Compound & Symmetry & System & Functional & Remark & Result & experimental value \\
\hline
fluorite-type silica & - & - & PBEsol & - & lowest optical phonon frequency at Γ (imaginary shown as negative) 286.8 1/cm; average electronic part of the relative permittivity 4.356; static refractive index n(0) averaged over directions 2.087; birefringence n_∥ − n_⊥ relative to the optic axis 0.000 & SiO2 (amorphous): electronic permittivity 2.098 (extrapolated from visible refractive index, refractive index dispersion); SiO2 (phase not stated): size of the birefringence 0.009; SiO2 (quartz, P3121): refractive index 1.544 (optical frequencies) \\
Mg6Zn2CN & P4/mmm & - & PET-OMat-S (machine-learned potential) & - & lowest optical phonon frequency at Γ (imaginary shown as negative) 97.78 1/cm & - \\
Au2AgSn3 & R-3c, #167 & - & SevenNet-0 (machine-learned potential) & - & lowest optical phonon frequency at Γ (imaginary shown as negative) 12.58 1/cm & - \\
Hf4Zr3N7 & R-3m, #166 & - & MACE-MPA-0 (machine-learned potential) & - & lowest optical phonon frequency at Γ (imaginary shown as negative) 55.58 1/cm & - \\
Sn2Ge3C7 & P3m1, #156 & - & SevenNet-0 (machine-learned potential) & doubtful: it relaxed to a cell whose proportions differ from the given one's by over 8% & lowest optical phonon frequency at Γ (imaginary shown as negative) 26.20 1/cm & - \\
Cd4SSeTe2 & Pm, #6 & at 1 GPa & MACE-MPA-0 (machine-learned potential) & - & lowest optical phonon frequency at Γ (imaginary shown as negative) 26.92 1/cm & - \\
SnGeO4 & I-4m2, #119 & +2.4% uniaxial strain along [001] & PET-OMAD-S (machine-learned potential) & - & lowest optical phonon frequency at Γ (imaginary shown as negative) 149.6 1/cm & - \\
Ga3Al & P4/mmm & - & PET-OMAD-S (machine-learned potential) & - & lowest optical phonon frequency at Γ (imaginary shown as negative) 38.67 1/cm & - \\
3R-copper indium oxide & - & +2.25% biaxial strain in the (11-20) plane, other dimensions held & PBEsol & - & lowest optical phonon frequency at Γ (imaginary shown as negative) 123.4 1/cm & - \\
Li2Ga2SSe3 & P3m1, #156 & on the lattice of In2Ga2SSe3 & PBE+D3(BJ) & - & lowest optical phonon frequency at Γ (imaginary shown as negative) -126.4 1/cm & - \\
Pd4GeSi3 & R3 & - & PET-OMat-S (machine-learned potential) & - & lowest optical phonon frequency at Γ (imaginary shown as negative) 66.55 1/cm & - \\
Ag2YTe2F & Cmmm, #65 & - & PET-MAD-S 1.6 (machine-learned potential) & - & lowest optical phonon frequency at Γ (imaginary shown as negative) -82.92 1/cm & - \\
CsRb & P4/mmm & -3.6% biaxial strain in the (001) plane & PBE & - & lowest optical phonon frequency at Γ (imaginary shown as negative) 32.48 1/cm & - \\
Co3Ag3Sn2 & Pmm2, #25 & - & PET-OMat-S (machine-learned potential) & - & lowest optical phonon frequency at Γ (imaginary shown as negative) 32.81 1/cm & - \\
cobalt iodide (CoI2) & - & 2D form & PBEsol & - & lowest optical phonon frequency at Γ (imaginary shown as negative) 74.48 1/cm & - \\
CdZnSeTe & R3m, #160 & +2.4% biaxial strain in the (10-10) plane & LDA & - & lowest optical phonon frequency at Γ (imaginary shown as negative) 37.75 1/cm & - \\
InAl & R-3m, #166 & - & PET-MAD-S 1.6 (machine-learned potential) & - & lowest optical phonon frequency at Γ (imaginary shown as negative) 57.43 1/cm & - \\
NbWS4 & - & 2D form, +2.4% biaxial strain in its plane & MACE-MPA-0 (machine-learned potential) & - & lowest optical phonon frequency at Γ (imaginary shown as negative) 101.5 1/cm & - \\
antiperovskite La3InN & Pm-3m, #221 & -3% biaxial strain in the (001) plane & r2SCAN & - & lowest optical phonon frequency at Γ (imaginary shown as negative) 76.16 1/cm & - \\
SiGe5P8 & Pm & - & SevenNet-0 (machine-learned potential) & - & lowest optical phonon frequency at Γ (imaginary shown as negative) -109.8 1/cm & - \\
PbSnS2 & R-3m, #166 & - & r2SCAN & - & lowest optical phonon frequency at Γ (imaginary shown as negative) -51.18 1/cm & - \\
HfW2TiSi8 & Amm2, #38 & - & MACE-MPA-0 (machine-learned potential) & doubtful: it relaxed to a cell whose proportions differ from the given one's by over 8% & lowest optical phonon frequency at Γ (imaginary shown as negative) 65.81 1/cm & - \\
scheelite-type KTcO4 & I41/a & - & PBE & - & lowest optical phonon frequency at Γ (imaginary shown as negative) 63.20 1/cm & - \\
L12 NbRh3 & - & - & PET-OMat-S (machine-learned potential) & - & lowest optical phonon frequency at Γ (imaginary shown as negative) 145.2 1/cm & - \\
lithium bismuthate (LiBiO3) & R-3c, #167 & on the lattice of LiNbO3 & PBEsol & - & lowest optical phonon frequency at Γ (imaginary shown as negative) -254.2 1/cm & - \\
TiMoCN & R3m, #160 & - & SevenNet-l3i5 (machine-learned potential) & - & lowest optical phonon frequency at Γ (imaginary shown as negative) 96.08 1/cm & - \\
NaHgP & P6_3mc, #186 & - & PET-OMAD-S (machine-learned potential) & - & lowest optical phonon frequency at Γ (imaginary shown as negative) 23.23 1/cm & - \\
HZO (HfZrO4) & P-4m2, #115 & +1% biaxial strain in the (001) plane & PBEsol & - & lowest optical phonon frequency at Γ (imaginary shown as negative) 72.49 1/cm; average electronic part of the relative permittivity 5.378 & - \\
Fe2PtCo & Pmmm, #47 & - & PET-OMat-S (machine-learned potential) & - & lowest optical phonon frequency at Γ (imaginary shown as negative) 122.5 1/cm & - \\
CoAl2 & P-3m1, #164 & - & PBE & - & lowest optical phonon frequency at Γ (imaginary shown as negative) 172.0 1/cm & - \\
gallium phosphide (GaP) & R-3m, #166 & +0.75% biaxial strain in the (0001) plane & PBEsol & - & lowest optical phonon frequency at Γ (imaginary shown as negative) 72.16 1/cm & - \\
GeP2Te4 & I-4m2 & - & PET-OMat-S (machine-learned potential) & - & lowest optical phonon frequency at Γ (imaginary shown as negative) -150.6 1/cm & - \\